Simulation summary

Crystal  Space group  Case  Theory  Remark  Result  expt.
CuTa2O6  Imm2  (100) face, 11.3 Å thick film  r²SCAN+D3(BJ)-ATM  -  calculated energy band gap 0.95 eV  bulk CuTa2O6 (phase not stated): band gap 2.4 eV (approximate)
RaGa2SiSe6  P1  neutral Se vacancy (site 5 of 6), 30-atom cell, from the pure elements  r²SCAN+SOC  doubtful: it includes the strain energy of another functional's geometry  E_form 2.15 eV  -
Y2O2BrI  P4mm  sheet, 1 layer  HSE12  -  calculated direct band gap 5.280 eV; hole eff. mass (directional harmonic avg.) 0.454 m₀  -
HfAu2Zn  -  slab cut parallel to the (110) plane, approximately 9 Å thick, with Sc on the outermost Hf sites  HSE06  doubtful  average DOS within approximately ±0.2 eV of the Fermi level 0.453 states/eV per atom  -
Fe5Rh  C2/m  -  HSE06  -  total magnetic moment per atom 2.58 μB/atom  -
CdI2  P-3m1  two-dimensional structure, number of layers: 3  LDA  -  electron affinity χ 4.27 eV  -
Sc2Zn2Sn  -  slab cut parallel to the (100) plane, around 10 Å in thickness, indices relative to the ordered structure's axes, outermost Sc exchanged for Y  PBEsol  -  average DOS within approximately ±0.2 eV of the Fermi level 0.712 states/eV per atom  -
InS  Pnnm  Rh substituting for In, 1 in 16  r²SCAN+D3(BJ)-ATM  doubtful: it relaxed to a cell whose proportions differ from the given one's by over 8%  calculated max. energy gap near EF 0.796 eV; calculated occupied-unoccupied gap 0.796 eV  undoped InS (orthorhombic, Pnnm): band gap 1.9 eV
AgNCO  P2_1/m  Sb_O center, substituted fraction x = 1/8  LDA  -  net magnetic moment of the simulation cell (spin only) 1 μB  -
Hf2Se3Te  Pm  Se_Te[0] center, 24-atom supercell, referenced to the pure elements  HSE06+D3(BJ)  doubtful: it includes the strain energy of another functional's geometry  E_form -0.75 eV  -
Mo3VS6Se2  Pm  neutral Se-on-S antisite (site 2 of 6), 24-atom cell, from the pure elements  LDA  doubtful: it includes the strain energy of another functional's geometry  E_form 0.61 eV  -
Sc4Ir2Rh  R-3m  -  r²SCAN+D3(BJ)-ATM+SOC  -  formation energy -1.01 eV/atom  -
ZrRhZnIn  F-43m  -  AM05  -  average DOS within approximately ±0.4 eV of the Fermi level 0.429 states/eV per atom  -
TaNi2Al5  I4/mmm  Zr substituting for Ta, 1 in 5  r2SCAN  -  a-axis lattice constant 3.950 angstrom; c 14.22 angstrom; average distance from the impurity site to the 12 nearest atoms 2.864 angstrom; volume change per atom 0.973 %  -
LaRh4Hg  F-43m  -  r2SCAN  -  average DOS within approximately ±0.4 eV of the Fermi level 1.224 states/eV per atom  -
IrPdSi2  P2_1/m  (110) face, 8.8 Å thick film  OFR2  -  E_vac − EF 4.67 eV  -
Ga2PbBr6  R3  Cu_i[0] center, 36-atom supercell, referenced to the pure elements  r²SCAN+D3(BJ)  -  E_form 2.59 eV  -
Y3PtAu2In3  P31m  -  HSE06  -  average DOS within approximately ±0.4 eV of the Fermi level 0.415 states/eV per atom  -
HgZnSe2  Cm  (010) face, 6.2 Å thick film  HSE06  -  mean distance to the closest neighbouring atom 2.476 angstrom; height difference between the highest and lowest nuclei in the film 4.626 angstrom; shortest interatomic distance d_min 2.401 angstrom  -
La3ZrO  Pm-3m  V_Zr[0] center, 40-atom simulation cell  optB88-vdW  -  average DOS within approximately ±0.4 eV of the Fermi level 1.076 states/eV per atom  -
K2LiScCl6  I4/m  Cs substituting for K, 1 in 10  r²SCAN+rVV10  -  substitution energy -0.21 eV  -
ZrSn2S5Se  Cm  two-dimensional structure, number of layers: 1  LDA  -  electron affinity χ 5.87 eV  -
BaSr3Pd2Au  R3m  -  PET-OMAD-S (machine-learned potential)  -  formation energy -0.48 eV/atom  -
ZrNbMn2  Fm-3m  -  LDA  -  total magnetic moment per atom 0.06 μB/atom  -